Computed values

- vanadium molybdenum oxide V2MoO6 [P4_2/mnm, No. 136]: PBEsol (remark: without LO-TO splitting) highest-frequency Γ mode without LO–TO splitting 742 cm^-1
- Ti-W-Mn compound Ti4WMn5 [P4/mmm, No. 123]: MACE-MPA-0 (machine-learned potential) (remark: without LO-TO splitting) highest-frequency Γ mode without LO–TO splitting 287 cm^-1
- InGeTe3 [P21/m]: LDA (remark: without LO-TO splitting) highest-frequency Γ mode without LO–TO splitting 192 cm^-1
- Sr-Rh-Zn compound Sr3Rh4Zn2 [C2/m, No. 12]: PET-OMAD-S (machine-learned potential) (remark: without LO-TO splitting) highest-frequency Γ mode without LO–TO splitting 256 cm^-1
- silver aluminum telluride Ag2AlTe3 [Cc, No. 9]: PBEsol (remark: without LO-TO splitting) highest-frequency Γ mode without LO–TO splitting 307 cm^-1
- Zr4SnC2Se [P-6m2, No. 187]: PBEsol (remark: without LO-TO splitting) highest-frequency Γ mode without LO–TO splitting 565 cm^-1
- Na4GaI5 [C2/m]: PET-OMat-S (machine-learned potential) (remark: without LO-TO splitting) highest-frequency Γ mode without LO–TO splitting 139 cm^-1
- In2GaAlSe6 [C2/c]: SevenNet-0+D3(BJ) (machine-learned potential) (remark: without LO-TO splitting) highest-frequency Γ mode without LO–TO splitting 371 cm^-1
- Fe-Pt-Ni compound Fe2Pt5Ni3 [P4/mmm, No. 123]: PBEsol (remark: without LO-TO splitting) highest-frequency Γ mode without LO–TO splitting 262 cm^-1
- B5PAs2Sb2 [Imm2, No. 44]: PBEsol (remark: without LO-TO splitting) highest-frequency Γ mode without LO–TO splitting 707 cm^-1
- Ti-W-Mn compound TiW2Mn [F-43m, No. 216]: PBEsol (remark: without LO-TO splitting) highest-frequency Γ mode without LO–TO splitting 296 cm^-1
- Ca-Cu-Al compound CaCu2Al2 [P4/nmm, No. 129]: PET-OMAD-S (machine-learned potential) (remark: without LO-TO splitting) highest-frequency Γ mode without LO–TO splitting 305 cm^-1